## TiN(111) with a full O layer on the sites of the next N layer and one third of the O terminated by H, versus amorphous SiO2 (4.1 OH/nm²), initial uptake of HfCl4 after the inhibitor butylphosphonic acid (100 Pa; a layer with a one-molecule gap in each cell wherever it stays), precursor at 10 Pa
transition-state theory on optB88-vdW//r²SCAN+rVV10 (no better than guessing on published processes) results
remark: r2SCAN+rVV10 missed its lab check on sticking probabilities; first steps on ideal surfaces, not a film's selectivity; one patch of a glass that a learned potential made; the slab has a lower form; this approach missed its lab check on selectivity; uptake on SiO2 may be too high; uptake on oxidised TiN is rough
log10 of the uptake rate on oxidised TiN over that on SiO2 at 150 °C: 0.0
log10 of the uptake rate on oxidised TiN over that on SiO2 at 250 °C: 0.0
log10 of the uptake rate on oxidised TiN over that on SiO2 at 350 °C: 0.0